Simulation summary

| Formula | Symmetry | System | Method | Result |
|---|---|---|---|---|
| CrB-type YGe | Cmcm | - | DFT (PBEsol) | density of states within about 0.2 eV of the Fermi energy 0.485 states/eV per atom; ⟨vF⟩ 4.808 10⁵ m/s |
| NbRhAs2 | Pnma | (100) surface, 8.5 Å film | mBEEF | density of states within about 0.2 eV of the Fermi energy 0.605 states/eV per atom |